DFT results

We ran HSEsol on perovskite HfCaS$_3$(100) (t$_{film}$ = 13.9 Å) and found that its calculated band gap is 2.69 eV.
When CuBa$_2$AsO [P2$_1$/m] is calculated with DFT (r2SCAN), the elastic Debye temperature is 254.0 K.